crystal  symmetry  theory  result
PrB6  Pm-3m, no. 221  DFT-r2SCAN  shear modulus G 126 GPa; Young modulus 306 GPa
BiScTe3  R3m, no. 160  DFT-HSE06  calculated E_g^dir 1.45 eV; bandgap calculated with spin–orbit coupling (SOC) 0.00 eV
Fe11Ti(PO4)8  P-1  r2SCAN+U  volume 11.7 Å³/atom
Bi16CuZr15O56  P1, no. 1  DFT-r2SCAN  D_calc 7.25 g/cm^3; E_coh 5.71 eV/atom
Na2Ti4O9  C2/m, no. 12  DFT-r2SCAN  formation enthalpy -3.08 eV/atom
Fr2ZnO2  I4/mmm, no. 139  r2SCAN+rVV10  magnetic moment 0.00 μB per atom
Hf9N10  C2/m, no. 12  DFT-r2SCAN  D_calc 12.68 g/cm^3; decomposition energy (negative if stable) 18 meV atom⁻¹; E_coh 7.43 eV/atom; DOS at E_F 0.23 per eV per atom
TiFe2Ni8Ga4Ge  P4/mmm, no. 123  DFT-r2SCAN  magnetic moment 0.00 μB per atom